When a pair made of carbon at the oxygen position and beryllium at the gallium position in beta-Ga₂O₃ in C2/m (in its lowest form at each charge) is calculated with DFT-r2SCAN (remark: the pair may not be bound; not checked against measurements), the lowest of the three principal elastic dipole components, charge -1, Fermi level pinned to the VBM (positive = lattice dilation) is -13.4 eV, the middle eigenvalue of the elastic dipole tensor, charge state -1, EF at the valence band maximum (positive for lattice expansion) is 2.7 eV and the highest principal component of the elastic dipole tensor, P_max (charge state -1, Fermi level at the valence band maximum, positive for expansion of the host) is 4.5 eV.
When Li on Zn's site next to a vacancy of Zn in zinc-blende ZnS in F-43m (in the lowest form on its migration path) is calculated with DFT-r2SCAN (remark: the pair may not be bound; not checked against measurements), the lowest of the three principal elastic dipole components, charge -3, Fermi level pinned to the VBM (positive = lattice dilation) is -3.7 eV, the middle eigenvalue of the elastic dipole tensor, charge state -3, EF at the valence band maximum (positive for lattice expansion) is -3.3 eV and the highest principal component of the elastic dipole tensor, P_max (charge state -3, Fermi level at the valence band maximum, positive for expansion of the host) is -3.1 eV.
We ran DD-r²SCAN on a pair made of a copper vacancy defect and chlorine at the oxygen position in cuprite Cu₂O (in its lowest form at each charge) (remark: not checked against measurements) and found that its lowest principal elastic dipole moment at charge 0 (positive sign: defect expands the lattice) is 0.6 eV, its middle principal value of the elastic dipole tensor Pij at q = 0 (positive = expands the crystal) is 1.5 eV and its highest principal component of the elastic dipole tensor, P_max (charge state 0, positive for expansion of the host) is 1.5 eV.
We ran DD-r²SCAN on sulfur at the oxygen position in corundum (Al₂O₃) (in its lowest form at each charge) (remark: not checked against measurements) and found that its lowest principal elastic dipole moment at charge 0 (positive sign: defect expands the lattice) is 16.2 eV, its middle principal value of the elastic dipole tensor Pij at q = 0 (positive = expands the crystal) is 22.8 eV and its highest principal component of the elastic dipole tensor, P_max (charge state 0, positive for expansion of the host) is 31.9 eV.
We ran DFT-r2SCAN on chromium at an interstitial site in ferroelectric orthorhombic HfO₂ (in the lowest form on its migration path) (remark: the supercell may bias an open shell's anisotropy; not checked against measurements) and found that its lowest principal elastic dipole moment at charge 0 (positive sign: defect expands the lattice) is 13.2 eV, its middle principal value of the elastic dipole tensor Pij at q = 0 (positive = expands the crystal) is 15.6 eV and its highest principal component of the elastic dipole tensor, P_max (charge state 0, positive for expansion of the host) is 18.0 eV.
When a pair made of hydrogen at an interstitial site and a sulfur substitutional in α-Ge (in its lowest form at each charge) is calculated with DD-r²SCAN, the lowest of the three principal elastic dipole components, charge +1, Fermi level pinned to the VBM (positive = lattice dilation) is 0.7 eV, the middle eigenvalue of the elastic dipole tensor, charge state +1, EF at the valence band maximum (positive for lattice expansion) is 0.7 eV and the highest principal component of the elastic dipole tensor, P_max (charge state +1, Fermi level at the valence band maximum, positive for expansion of the host) is 13.6 eV.
We ran DFT-HSE06 on niobium at the gallium position in wurtzite GaN in P6₃mc (in its lowest form at each charge) (remark: not checked against measurements) and found that its lowest of the three principal elastic dipole components, charge +2, Fermi level pinned to the VBM (positive = lattice dilation) is 2.7 eV, its middle eigenvalue of the elastic dipole tensor, charge state +2, EF at the valence band maximum (positive for lattice expansion) is 10.8 eV and its highest principal component of the elastic dipole tensor, P_max (charge state +2, Fermi level at the valence band maximum, positive for expansion of the host) is 10.8 eV.
We ran DFT-PBEsol on boron at an interstitial site in cubic GaP (in the lowest form on its migration path) (remark: a rival form or path lies close; not checked against measurements) and found that its lowest of the three principal elastic dipole components, charge -1, Fermi level pinned to the VBM (positive = lattice dilation) is -3.6 eV, its middle eigenvalue of the elastic dipole tensor, charge state -1, EF at the valence band maximum (positive for lattice expansion) is 0.5 eV and its highest principal component of the elastic dipole tensor, P_max (charge state -1, Fermi level at the valence band maximum, positive for expansion of the host) is 16.1 eV.
When a pair made of lanthanum at the hafnium position and carbon at the oxygen position in HfZrO₄ in Pc (an ordered alloy, in its lowest form at each charge) is calculated with DFT-HSE06 (remark: not checked against measurements), the lowest of the three principal elastic dipole components, charge +1, Fermi level pinned to the VBM (positive = lattice dilation) is 11.5 eV, the middle eigenvalue of the elastic dipole tensor, charge state +1, EF at the valence band maximum (positive for lattice expansion) is 19.3 eV and the highest principal component of the elastic dipole tensor, P_max (charge state +1, Fermi level at the valence band maximum, positive for expansion of the host) is 37.1 eV.
When a pair made of vanadium at the silicon position and a silicon-on-carbon antisite in 4H-SiC (in its lowest form at each charge) is calculated with DFT-r2SCAN (remark: not checked against measurements), the lowest of the three principal elastic dipole components, charge +1, Fermi level pinned to the VBM (positive = lattice dilation) is 7.4 eV, the middle eigenvalue of the elastic dipole tensor, charge state +1, EF at the valence band maximum (positive for lattice expansion) is 28.8 eV and the highest principal component of the elastic dipole tensor, P_max (charge state +1, Fermi level at the valence band maximum, positive for expansion of the host) is 28.8 eV.
We ran DFT-HSE06 on a pair made of an oxygen self-interstitial and sulfur at the oxygen position in α-quartz SiO₂ (in its lowest form at each charge) (remark: the supercell may bias an open shell's anisotropy; not checked against measurements) and found that its lowest of the three principal elastic dipole components, charge +1, Fermi level pinned to the VBM (positive = lattice dilation) is 2.2 eV, its middle eigenvalue of the elastic dipole tensor, charge state +1, EF at the valence band maximum (positive for lattice expansion) is 6.3 eV and its highest principal component of the elastic dipole tensor, P_max (charge state +1, Fermi level at the valence band maximum, positive for expansion of the host) is 12.9 eV.
We ran DFT-HSE06 on a pair made of lithium at the aluminum position and beryllium at the aluminum position in 2H-AlN (in its lowest form at each charge) (remark: the spin is unsure; not checked against measurements) and found that its lowest principal elastic dipole moment at charge 0 (positive sign: defect expands the lattice) is -1.2 eV, its middle principal value of the elastic dipole tensor Pij at q = 0 (positive = expands the crystal) is 0.5 eV and its highest principal component of the elastic dipole tensor, P_max (charge state 0, positive for expansion of the host) is 1.7 eV.
When a pair made of an oxygen vacancy defect and zinc at the tin position in rutile SnO₂ (in its lowest form at each charge) is calculated with HSEsol (remark: not checked against measurements), the lowest principal elastic dipole moment at charge 0 (positive sign: defect expands the lattice) is -5.8 eV, the middle principal value of the elastic dipole tensor Pij at q = 0 (positive = expands the crystal) is 0.0 eV and the highest principal component of the elastic dipole tensor, P_max (charge state 0, positive for expansion of the host) is 7.5 eV.
When bromine at an interstitial site in rutile GeO₂ (in the lowest form on its migration path) is calculated with DFT-HSE06 (remark: not checked against measurements), the lowest of the three principal elastic dipole components, charge +1, Fermi level pinned to the VBM (positive = lattice dilation) is 30.8 eV, the middle eigenvalue of the elastic dipole tensor, charge state +1, EF at the valence band maximum (positive for lattice expansion) is 41.5 eV and the highest principal component of the elastic dipole tensor, P_max (charge state +1, Fermi level at the valence band maximum, positive for expansion of the host) is 47.1 eV.
When Zn on Si's site next to interstitial F in diamond cubic Si in Fd-3m (in its lowest form at each charge) is calculated with DFT-r2SCAN, the lowest of the three principal elastic dipole components, charge -1, Fermi level pinned to the VBM (positive = lattice dilation) is 5.4 eV, the middle eigenvalue of the elastic dipole tensor, charge state -1, EF at the valence band maximum (positive for lattice expansion) is 6.0 eV and the highest principal component of the elastic dipole tensor, P_max (charge state -1, Fermi level at the valence band maximum, positive for expansion of the host) is 15.1 eV.
When Au on Si's site in zinc-blende SiGe in F-43m (an ordered alloy, in its lowest form at each charge) is calculated with DFT-r2SCAN (remark: the spin is unsure; not checked against measurements), the lowest principal elastic dipole moment at charge 0 (positive sign: defect expands the lattice) is -3.7 eV, the middle principal value of the elastic dipole tensor Pij at q = 0 (positive = expands the crystal) is 1.8 eV and the highest principal component of the elastic dipole tensor, P_max (charge state 0, positive for expansion of the host) is 10.2 eV.
When a pair made of zinc at the gallium position and an arsenic-on-gallium antisite in zinc-blende GaAs in F-43m (in its lowest form at each charge) is calculated with DFT-HSE06, the lowest of the three principal elastic dipole components, charge +1, Fermi level pinned to the VBM (positive = lattice dilation) is 1.5 eV, the middle eigenvalue of the elastic dipole tensor, charge state +1, EF at the valence band maximum (positive for lattice expansion) is 1.7 eV and the highest principal component of the elastic dipole tensor, P_max (charge state +1, Fermi level at the valence band maximum, positive for expansion of the host) is 1.8 eV.